Computed values

[DFT-r2SCAN] Si (Fd-3m) doped with 0.781 at.% substitutional Pb (3.9×10²⁰ cm⁻³), periodically repeated neutral dopants, lattice constants fixed at the undoped r2SCAN values, no SOC (remark: not checked against measurements): doped-to-undoped conduction band velocity ratio at the filling level for one electron per dopant, corrected for supercell band folding = 1, spectral weight of the unfolded conduction band at the hypothetical EF for n = N_dopant = 98 %, projection of the conduction band onto Pb atoms at the Fermi energy for one electron per dopant atom = 1.2 %, contribution of the replaced host atom to the conduction band before doping, at the Fermi level for one electron per dopant = 0.8 %
[optB86b-vdW on r2SCAN geometries] NbSi2 (space group P6222, hexagonal), Bi atom occupying a Si lattice site (remark: not checked against measurements): solution energy of Bi relative to bulk Bi and bulk Si = 2.79 eV
[HSE06-D3//r2SCAN+rVV10] ZrCl4 on wurtzite ZnO(0001) fluorinated with 5.6 nm⁻² bridging F, non-dissociative adsorption, θ = 0.92 nm⁻² (remark: not checked against measurements; the slab has an unscreened polarization field; at best metastable, as a reacted form is lower in r2SCAN+rVV10; a bond of the surface opens): electronic adsorption energy ΔE_ads, exothermic negative = -3.14 eV
[HSE06 on r2SCAN geometries] amorphous In-Zn-O with In:Zn = 1:1, O atom (bonded to 4 In at 2.12 to 2.22 Å), quenched sample no. 6, free of defects (remark: such values missed their lab check; a learned potential made the glass): oxygen-17 quadrupolar coupling C_Q = -1.99 MHz
[PBEsol on rescaled RPBE geometries] Co (space group Fm-3m, cubic), S at a vacancy trap site, FM order, equilibrium vacancy population, H2S/H2 mixture at 1 bar per gas, ignoring compound formation (remark: not checked against measurements; it has a very soft mode at the vacancy, so its vibrations are rough; beyond the dilute limit, so only a formal value): log10 of the equilibrium concentration of dissolved S in atoms per host atom at 800 °C = -1.7
[r2SCAN+rVV10] CF4 adsorbed on bare monoclinic HfO2(001), coverage 0.95 per nm², intact (remark: the surface is metastable, as it has a lower form): shortest adsorbate–surface F–Hf distance = 2.52 Å, maximum adsorption-induced C–F bond length change = 0.051 Å
[rev-vdW-DF2//r2SCAN+rVV10] otherwise H-covered 4H-SiC(000-1), reaction H2O(g) → OH* + H* (dissociative adsorption) at two neighbouring top atoms (bare C and bare C), 0.98 nm² cell (remark: r2SCAN+rVV10 missed its lab check on barriers; a lower path may exist; a spin crossing wasn't calculated): transition-state energy relative to the adsorbed state = 0.69 eV, transition state energy with respect to the isolated reactants = 0.36 eV, backward reaction barrier = 3.24 eV
[LAK on r2SCAN geometries] F-43m InAs containing 5.6×10²⁰ cm⁻³ of Zr_In defects (3.12% of In sites), periodic array of neutral dopants, at the undoped r2SCAN+rVV10 lattice, site symmetry 222, no spin-orbit coupling (remark: not checked against measurements; another form is close in energy, and other methods may prefer it; dopant states pin the Fermi level, so the carrier count is an estimate): mean position of the second-lowest majority-spin-channel Zr-d state in the conduction band with respect to the valence-band top = 1.65 eV, lower band edge of the next-to-lowest majority-spin Zr d level inside the conduction band, above EV = 1.61 eV, highest energy of the second majority-spin Zr d-like level from the bottom in the conduction band above the top of the valence band = 1.73 eV, occupancy of the second-lowest spin-majority Zr d band inside the conduction band = 0.0 %, Zr-projected weight of the second-lowest majority-spin Zr d level within the conduction band = 62 %
[HSE06 on r2SCAN geometries] amorphous Ga-Zn-O with Ga:Zn = 5:1, H atom (neighbours Ga at 1.52 Å (which has 3 O); nearest O at 2.62 and 2.70 Å) at an O vacancy holding one H (charge 0; as H on metal; the missing O was bonded to 3 Ga; nearest metals Ga at 1.5 Å, Ga at 2.9 Å, Ga at 3.1 Å, Ga at 3.2 Å and Ga at 3.3 Å) (remark: not checked against measurements; a learned potential made the glass; this form is never the stable one in HSE06): ¹H isotropic hyperfine coupling constant = 1.0 MHz, A_min(¹H) (hyperfine principal value of smallest magnitude) = -0.2 MHz, intermediate-magnitude principal value of the ¹H hyperfine tensor = 0.5 MHz, largest-magnitude principal value of the ¹H hyperfine tensor = 2.9 MHz
[rev-vdW-DF2//r2SCAN+rVV10] (01-12) FeF3 at the fivefold site, reaction Fe(acac)2* + F* → Fe vacancy + FeF(acac)2(g) at a top Fe atom (originally bonded to 5 F), 1.33 nm^2 surface supercell (remark: not checked against measurements; a state may be metastable; crowded by its periodic images): desorption energy of the volatile etch product = 3.25 eV
[HSE06-D3(BJ) on r2SCAN+rVV10 geometries] one H atom on free-standing graphene with a divacancy, at the transition state for permeation (remark: the spin state depends on the k-mesh): net spin magnetisation = 1 μ_B
[HSE06 on r2SCAN geometries] amorphous In-Ga-O with In:Ga = 1:1, O atom (bonded to 2 In and 1 Ga; 2.98 Å from the defect) at an O vacancy holding one H (charge -1; as H on metal; the missing O was bonded to 3 In and 1 Ga; nearest metals In at 1.6 Å, Ga at 1.7 Å, In at 2.4 Å, In at 2.4 Å and Ga at 3.6 Å) (remark: such values missed their lab check; a learned potential made the glass; metals trap two of the electrons, and in HSE06 such forms are almost never as stable as charge +1): oxygen-17 quadrupolar coupling C_Q = 5.55 MHz
[DD-RSH-CAM] Al4Sb3As (space group P-43m, cubic), interstitial B, chemically ordered alloy (remark: a lower state may be missing; a charge may not be stable; this method missed its lab check on levels): full width at half maximum of the emission band at 300 K for hole capture at charge 0 = 0.36 eV
[DFT-HSE06] Sb substituting for Si near the interface between Si4O5N2 and Si(001), 1.2 Å into the amorphous Si4O5N2 from interface 2, at a site bonded to 1 N + 3 O, Fermi level at the VBM of Si, against rhombohedral Sb and Si (remark: one site in one model; not converged with the cell's size; not checked against measurements): E^f (q = +1) = 4.18 eV, E^f (q = 0) = 5.03 eV
[rev-vdW-DF2] CH2CH2OH adsorbed on Ru(0001) precovered with 2,3-dimethylbutadiene at 1.3 molecules per nm², 1.59 nm² cell, dmbd: 2,3-dimethylbutadiene: total net Bader charge summed over the adsorbate atoms = -0.29 e, work-function difference between the surface with and without the adsorbate = -0.23 eV, ω_max of the adsorbate (harmonic) = 3504 cm-1
[TASK on r2SCAN geometries] F-43m InSb containing 2.3×10²⁰ cm⁻³ of Be_In defects (1.56% of In sites), non-SOC calculation, ordered array of charge-neutral dopants, undoped r2SCAN+rVV10 cell parameters (remark: the same calculation in HSE06 missed its lab check): calculated change in Eg on adding as many holes to the undoped host in jellium = 0.002 eV, optical band gap widening (undoped host, same hole concentration, jellium background) = 0.272 eV, m*_opt (undoped host + jellium, same hole concentration) = 0.353 m₀, unscreened plasma energy Ep of the host crystal with the same hole density compensated by jellium instead of dopant ions = 0.938 eV
[r2SCAN ΔSCF on HSE06 geometries] Al2O3 on (0001)-oriented Al0.25Ga0.75N, N atom (bonded to 2 Al at 1.89 to 1.90 Å and 2 Ga at 1.96 to 1.97 Å; 3.2 Å from the defect's centre; 4.1 Å into the Al0.25Ga0.75N from the interface at the Ga face (0001) of Al0.25Ga0.75N) at an N vacancy (charge 0; spin moment 1 μB; 4.0 Å into the Al0.25Ga0.75N from the interface at the Ga face (0001) of Al0.25Ga0.75N) in a stack (remark: atoms' shifts narrowly missed their lab check; one small model of the interface; the glass has partly ordered; the mean of any spin-split line): N 1s XPS peak shift towards higher binding energy from the mean peak position inside defect-free Al0.25Ga0.75N = -0.30 eV
[DFT-r2SCAN] antipolar orthorhombic Pbca HfO2 with cation fractions of 6.25% aluminum and 6.25% tantalum, lattice-matched to the polar phase's (001) plane under -2% biaxial strain, own minimum-energy orientation, cation disorder from a single Hf28Al2Ta2O64 SQS (remark: not checked against measurements): energy referenced to the polar Pca21 film = -7.4 meV per formula unit
[LAK on r2SCAN geometries] amorphous In-Zn-O with In:Zn = 5:1, Zn atom (bonded to 4 O; 3.73 Å from the defect) at an O vacancy holding one H (charge -1; as H on metal; the missing O was bonded to 4 In; nearest metals In at 1.9 Å, In at 2.0 Å, In at 2.3 Å, In at 2.9 Å and Zn at 3.7 Å) (remark: such values missed their lab check; a learned potential made the glass; it may ionize in a larger cell; metals trap two of the electrons, and in HSE06 such forms are almost never as stable as charge +1): ⁶⁷Zn quadrupolar coupling constant C_Q = -18.9 MHz
[HSE06 on r2SCAN+rVV10 geometries] Zn-Zr co-doped h-BN-like GaN (16.7% Zn, 16.7% Zr of cation sites), constrained to be planar, epitaxial constraint: wurtzite-phase (0001), biaxial strain -2%, single quasirandom configuration, Ga32Zn8Zr8N48 (remark: not checked against measurements): ΔEv (Ev minus that of the wurtzite film, anion-referenced) = -0.03 eV, bottom of the conduction band relative to that in the wurtzite film after aligning at the anion sites = -0.02 eV
[LC-ωPBE-D3(BJ)/SMD//B3LYP-D4] HF-induced splitting of Ge(SiH3)(OH)2-SiH3 (SiGe model cluster) at its Ge–Si bond under aqueous conditions, plus 2 explicit H2O, etchant conc. 1 M, proceeding directly with no adduct on a path other than the lowest found (remark: this method missed its lab check; ωB97M-V's barriers for Ge and SiGe are far above those from measured etch rates): ΔG‡ at 25 °C (maximum rise in G from the reactants or any prior minimum) = 175.1 kJ mol⁻¹
[DFT-PBEsol] wurtzite-type Al0.67Sc0.33N with yttrium substituted on 16.7% of the cation sites, biaxially strained (0%) (0001) film, single Al24Sc16Y8N48 SQS, coherent polarization reversal through the layered hexagonal phase: spontaneous polarization Ps (half the switched charge along c) = 85.5 μC cm⁻²
[PBE0-D3(BJ)//ωB97X-D3(BJ)] gas-phase ligand-exchange intermediate (reactants TaBr5 + TiCl4, products TaBr4Cl + TiBrCl3), S = 0, new bonds formed and old bonds not yet broken (remark: not checked against measurements): ΔH(298 K) relative to separated reactants = -35.7 kJ mol⁻¹
[DFT-r2SCAN] Cu3Al (space group Pmmn, orthorhombic), free-standing wire, 0.64 nm across and running along [001],, a shorter than b, 12 atoms per repeat, as Al3Cu9 (remark: partly reconstructed from the ideal cut; another spin state competes): Fermi-level DOS per atom = 0.541 states/(eV atom)